According to ωB97M-V//r2SCAN+rVV10 with a CCSD(T) cluster correction, the reaction O-H* + (O)2SiH(NMe2)* → (O)3SiH* + HNMe2 (later ligand exchange; following O-H* + SiH(NMe2)3 → O-SiH(NMe2)2* + HNMe2 and then O-H* + O-SiH(NMe2)2* → (O)2SiH(NMe2)* + HNMe2; the grafted Si is bonded to two O of the surface) on amorphous SiO<sub>2</sub> with 4.1 OH groups per square nanometer (1.45 nm² cell) (remark: r2SCAN+rVV10 missed its lab check on barriers; may be largely strain; one patch of a glass that a learned potential made) has an activation barrier of 0.68 eV, a reverse barrier (from the adsorbed products) of 0.49 eV and an overall barrier (largest rise from any state to a later one, desorption included) of 1.74 eV.
At the LDA on r2SCAN+rVV10 geometries level, a polar o-phase (Pca21) Hf<sub>0.5</sub>Zr<sub>0.5</sub>O<sub>2</sub> (111) layer between two grounded Au (111) contacts (6 cation planes thick, ordered alloy, fcc Au strained to fit the film, abrupt single-domain model, polarization counted from cubic fluorite) (remark: the same calculation in r2SCAN+rVV10 missed its lab check; the electrode is strained by up to 7.2%; an electrode reconstructed; includes any change in the interface's bonding) shows a change in the electron barrier on polarization switching (pointing away from the electrode minus toward it) of 0.33 eV.
At the transition-state theory on rev-vdW-DF2//r2SCAN+rVV10 (no better than guessing on published processes) level, the initial uptake of tricarbonyl(2,3-dimethylbutadiene)ruthenium with no inhibitor on Si(100)-(2×1), with one Cl on each dimer atom versus methylated amorphous SiO2 (a model of SiOCH), with 2.8 Si-CH3 and 1.4 OH per nm² (precursor at 10 Pa) (remark: this method missed its lab check on sticking probabilities; first steps on ideal surfaces, not a film's selectivity; one patch of a glass that a learned potential made; the limits are for a further step that takes 1 s or no time; the slab may have a lower form; this approach missed its lab check on selectivity; uptake on Cl-terminated Si may be too low; uptake on SiOCH may be too low) shows a lower limit of log10 of the uptake rate on Cl-terminated Si over that on SiOCH (250 °C) of -5.0, a lower limit of log10 of the uptake rate on Cl-terminated Si over that on SiOCH (350 °C) of -3.7, a upper limit of log10 of the uptake rate on Cl-terminated Si over that on SiOCH (250 °C) of -2.5 and a upper limit of log10 of the uptake rate on Cl-terminated Si over that on SiOCH (350 °C) of -1.3.
According to r2SCAN+rVV10, wurtzite Al<sub>0.75</sub>Sc<sub>0.25</sub>N with 2.08% Y on the cation sublattice (stress-free, one quasi-random Al35Sc12YN48 cell) has an effective coordination number of N of 3.8 and a mean bond length of N of 1.935 Å.
According to PBEsol ΔSCF on r2SCAN geometries, a Hf atom (bonded to 6 O at 1.95 to 2.20 Å; bonded to the added O; 3.9 Å into the amorphous HfO2 from the electrode's outer plane) at interstitial O (4.3 Å into the amorphous HfO2 from the electrode's outer plane) in a stack of amorphous HfO2 between TiN(001) electrodes with 5.2 more O per nm² (remark: atoms' shifts narrowly missed their lab check; one small model of the interface; the stack has a lower, rebuilt form; includes a wider rearrangement of the stack; atoms move off their sites; the oxide's binding energies are probably too high) has a difference of the Hf 4f binding energy from that of gaseous HfF4 (the solid's counted from the Fermi level, and the gas's from the vacuum level) of -9.03 eV.
At the r2SCAN + one-dimensional multiphonon theory with HSE06 coupling level, an arsenic substitutional on oxygen (As<sub>O</sub>) in beta-Ga<sub>2</sub>O<sub>3</sub> in C2/m, No. 12 (on the O site with 3 Ga neighbours at a mean 1.91 Å, net spin 0 μB at charge +1 and 1 μB at charge 0, in a metastable form at charge +1) (remark: a lower electronic state was found; one charge is never the lowest (negative U); one vibration describes it poorly; from an extrapolated curve; other routes probably dominate; such values missed their lab check badly, and real capture can be far faster) shows a direct multiphonon capture cross-section at 300 K (electron capture at charge +1) of 4.5e-19 cm².
At the rev-vdW-DF2 level, the reaction H2* → 2 H* on Al/Ni-terminated NiAl(110) precovered with 7.5 Al(CH3) per nm² (0.94 nm² cell) (remark: not checked against measurements) shows a reaction energy (each species adsorbed separately) of -0.12 eV.
According to PBEsol ΔSCF on r2SCAN+rVV10 geometries, a surface Ru atom (bonded to 6 Al and 4 Ru, and to O of the adsorbate; level with the adsorbate-free surface's top heavy atom) beside intact adsorbed HCOOH on clean (110) surface of RuAl (coverage 1.00 per nm²) (remark: its lab check passed, but had no case like this; its calibration, in a metal, may not carry over; at best metastable, as a reacted form is lower) has a core-level Ru 3d5/2 binding energy (from the Fermi level, calibrated to one measured line) of 278.69 eV.
At the PW6B95-D3(BJ)//ωB97X-D3(BJ) level, the gas-phase ligand exchange Ru(C2H5)Cp(CO)2 + AlCl3 → Ru(C2H5)Cl(CO)2 + AlCpCl2 (remark: not checked against measurements) shows a transition-state enthalpy at 298 K (relative to the separated reactants, singlet path, step 1 of 2) of 34.8 kJ/mol.
At the r2SCAN meta-GGA level, an O atom (bonded to 1 In, 1 Ga and 2 Zn at 1.86 to 2.29 Å) in a-InGaZnO<sub>4</sub> obtained at a quenching rate of 270 K ps⁻¹ (defect-free, quenched sample 6) (remark: such values missed their lab check; a learned potential made the glass) shows a quadrupole coupling C_Q of ¹⁷O of -3.21 MHz and a field-gradient asymmetry η of 0.13.
At the r2SCAN+rVV10 level, N2 adsorbed on Ir(111), with a quarter layer of O in fcc hollows (2×2) (coverage 0.98 per nm², intact) (remark: not checked against measurements) shows an adsorption energy (negative if bound) of -0.84 eV.
According to LAK ΔSCF on r2SCAN geometries, an O atom (neighbours Zn at 1.90 Å (which has 4 O), Zn at 1.95 Å (4 O), Zn at 2.13 Å (4 O), In at 2.15 Å (6 O); 2.44 Å from the defect) at interstitial H (charge -1; as H on metal; nearest metals Zn at 1.7 Å, Zn at 1.7 Å, Zn at 2.6 Å, Zn at 2.6 Å and Zn at 2.7 Å) in amorphous ternary oxide containing indium and zinc in a mole ratio of 1 to 3 (remark: not checked against measurements; a learned potential made the glass; usually not the lowest form at this charge; without the cell's charged background, about 0.2 eV higher per unit of positive charge) has a core-level O 1s binding-energy shift (relative to its element's mean in the defect-free film) of -0.49 eV.
At the ωB97X-D3(BJ) level, the transition state on the gas-phase abstraction pathway from GeCl<sub>2</sub> + H to GeCl + HCl (doublet path) shows a magnitude of the imaginary frequency of 640 cm-1, a Ge-H distance (additional bond between the two reactants) of 1.81 Å, a Ge-H Mayer bond order (additional bond between the two reactants) of 0.49, a total Hirshfeld charge on the first reactant's atoms of -0.05 e and a net spin population on the first reactant's atoms of 0.83.
At the transition-state theory on r2SCAN+rVV10 level, the reaction O-H* + InMe3 → O-InMe2* + CH4 (InMe3 = trimethylindium) on amorphous HfO<sub>2</sub> surface bearing 6.7 OH groups per nm² (1.19 nm² cell, gas at 10 Pa) (remark: this method missed its lab check on sticking probabilities; one patch of a glass that a learned potential made) shows a Arrhenius activation energy of the reaction from the adsorbed state (250 °C) of 0.33 eV, a log10 of the prefactor of the reaction from the adsorbed state in s⁻¹ (250 °C) of 12.5, a log10 of the rate constant of the reaction from the adsorbed state in s⁻¹ (250 °C) of 9.4, a log10 of the reverse rate constant in s⁻¹ (250 °C) of 0.4 and a log10 of the reaction probability per collision (250 °C) of 0.0.
At the r2SCAN+rVV10 level, the reaction 1/2 H2(g) → H(surface) on initially bare TiN(100), after adsorbing 8.4 H per nm² (0.71 nm² cell) (remark: not checked against measurements; a rebuilt layer, which a real surface needn't reach) shows a mean reaction energy (from zero up to this coverage) of 0.02 eV and a mean reaction energy (from 5.6 per nm² up to this coverage) of -0.18 eV.
According to LDA + Landauer transport, the bcc Mo(110) / about 7 Å of melt-quenched MoO2 / bcc Mo(110) junction (the lowest in energy of 3 small samples, listed from the bottom up, close-packed rows parallel) (remark: the same calculation in r2SCAN missed its lab check on sharp joins of pure metals; a learned potential made the glass; the film has reacted with the leads; its magnetic state is unsure) has a specific resistance of one spin channel alone (spin up) of 11.2 fΩ m² and a specific resistance of one spin channel alone (spin down) of 10.7 fΩ m².